Computed values

formula  space group  case  functional  remark  result
AuGaSe2  I-42m  -  PBEsol  -  elastic stiffness coefficient c13 11.03 GPa; elastic stiffness coefficient c33 38.54 GPa; elastic stiffness coefficient c44 1.61 GPa; Poisson's ratio (Hill) 0.358
InGaN2  Cm  Zn substituting for In (site 2 of 4), 1 in 8  HSE06  doubtful: it includes the strain energy of another functional's geometry  substitution energy E_sub 1.7 eV
Mg3Nb6O11  P-3m1  vanadium incorporated on the Mg sublattice (4-fold site), 1 in 6  PBE0-1/3  doubtful: the moment doesn't fit the electron count, so bands are partly filled on this k-mesh  calculated largest gap near EF 0.778 eV; calculated HOMO-LUMO energy gap ΔEHL 0.000 eV; total spin moment per cell 1.5 μ_B; max. atomic spin moment ms 1.835 μ_B
CaNbPd6  P4/mmm  -  HSE06  doubtful  near-Fermi-level density of states (DOS, window half-width ≈ 0.4 eV) 0.224 states/eV per atom